Calculations on the (10-11) surface of CrAs in P63/mmc (ending in As over Cr) with DFT (r2SCAN) yield a work function of 5.08 eV. Calculations on the point defect S_i in ordered Mg0.5Hg0.5S in P3m1 (growth conditions most conducive to defect formation) with r2SCAN with HSE06 band edges (remark: further charges may be stable) yield a formation energy with Fermi level in mid gap of 1.30 eV. With r2SCAN with HSE06 band edges, we obtain for Te vacancy in SrCuTeF in P4/nmm (remark: further charges may be stable) an emission width at 300 K (hole capture at charge -1) of 0.39 eV. Calculations on a (10-10)-oriented surface of Ba10Al3Ge7 in P63/mcm (terminated by 2 Ge, with 2 Ba beneath) with DFT (r2SCAN) yield a surface energy of 0.63 J/m². With DFT (r2SCAN), we obtain for a (011)-oriented surface of Mo2RhIr in Pmm2 (Mo-terminated, with Rh beneath) a work function of 4.37 eV. With hybrid DFT (HSE06), we obtain for a (001)-oriented surface of stannite CuZn2GaSe4 (terminated by a half-occupied layer of Zn, with 2 Se beneath, from the bulk band edges) an ionization energy of 5.50 eV. Calculations on the (130) surface of Y2MnS4 in Cmc21 (ending in S over Y and S) with DFT (r2SCAN) yield an outer atoms move out from slab middle (S) of 0.14 Å. Calculations on the point defect Sr_i in SrThBr6 in Pmma with r2SCAN+rVV10 with HSE06 band edges (remark: further charges may be stable) yield a zero phonon line (hole capture at charge +1) of 3.04 eV, a relaxation energy (hole capture at charge +1) of 0.58 eV, a mean phonon energy (hole capture at charge +1) of 17 meV, a lower bound on the Huang Rhys factor (hole capture at charge +1) of 33.7, a classical barrier to nonradiative capture (hole capture at charge +1) of 2.57 eV and an emission peak if radiative (hole capture at charge +1) of 2.45 eV. With hybrid DFT (HSE06), we obtain for the (103) surface of Cu2BeSnSe4 in I-4 (ending in half a plane of Sn over Se, from the bulk band edges) an electron affinity of 4.28 eV. Calculations on Ac(NO3)(OH)2 in P21 with r2SCAN+rVV10 yield a nearest neighbours (H–O) of 0.97 Å, a nearest neighbours (N–O) of 1.23 Å and a nearest neighbours (Ac–O) of 2.54 Å. Calculations on the point defect Ge_S in olivine-type Mg2GeS4 (8d site (0.17, 0.52, 0.25), growth conditions most favorable to the defect) with r2SCAN with HSE06 band edges yield a formation energy with Fermi level at valence band top (charge -2) of 8.97 eV. With DFT (r2SCAN), we obtain for the neutral point defect V_O in Bi6TeO12 in R-3 (18f site at (0.04, 0.17, 0.88), O-rich conditions) a unrelaxed formation energy of 3.30 eV and a change of net moment of 0.0 μB. Calculations on V_C-Cl_C in 4H-SiC in P63mc with hybrid DFT (HSE06) (remark: Cl_C–v_C(+1) has rearranged away from the named sites) yield a binding energy (positive if they attract) (Fermi level at mid-gap) of 1.96 eV. Calculations on a (100)-oriented surface of Ba2MgSeO6 in Fm-3m (MgSeO4-terminated, with O beneath, from the bulk band edges) with DFT (r2SCAN) yield an ionization energy of 6.66 eV. With hybrid DFT (HSE06), we obtain for the (0001) surface of LaCrTeO6 in P-31c (ending in half a plane of La over 3 O, from the bulk band edges) an electron affinity of 0.22 eV. With hybrid DFT (HSE06), we obtain for a (112)-oriented surface of Ag2CuPS4 in I-4 (S-terminated, with Ag2CuP beneath, from the bulk band edges) an electron affinity of 4.28 eV. With r2SCAN+rVV10, we obtain for a (110)-oriented surface of ordered Ga0.875Al0.125Sb in F-43m (Ga3AlSb4-terminated, with Ga4Sb4 beneath and, on the other side, Ga4Sb4-terminated, with Ga3AlSb4 beneath) a mean surface energy of 0.70 J/m² and a mean tensile surface stress averaged over directions of 0.5 N/m. With r2SCAN+rVV10, we obtain for the random-alloy phase of In6.25Ga0.75Te10 in R32 a formation energy of -0.42 eV per atom. Calculations on Na_i migration in fluorite-type CaF2 (+1 charge state) with RPA+ on r2SCAN's orbitals (remark: this method missed its lab check) yield a migration barrier (in all three dimensions) of 2.66 eV. With DFT (r2SCAN), we obtain for a (101)-oriented surface of ZrCuSn2 in P4/nmm (Sn-terminated, with CuSn beneath) a work function of 4.65 eV. With DD-RSH-CAM, we obtain for O vacancy in Bi2Mo3O12 in P21/c (site 4e at 0.3 0.03 0.91) (remark: further charges may be stable) a transition level above valence band (+2/+1) of 2.57 eV and a transition level below conduction band (+2/+1) of 1.90 eV. With DFT (r2SCAN), we obtain for the random-alloy phase of RuxSc1−xAl (x = 0.5) in Pm-3m (remark: The cell didn't keep the structure that is given, since its atoms moved up to 1.5 Å from their sites and it was strained by 7%, so its values are those of a distorted form) a mean lengths of the given structures bonds (Ru–Al) of 2.69 Å and a mean lengths of the given structures bonds (Sc–Al) of 2.95 Å. With r2SCAN+rVV10, we obtain for NpBr4 in C2/m a magnetisation of 0.21 T. Calculations on the point defect Mo_i in ZrO2 in P42/nmc (growth conditions most conducive to defect formation) with r2SCAN with HSE06 band edges (remark: further charges may be stable) yield a formation energy with Fermi level in mid gap of 2.36 eV.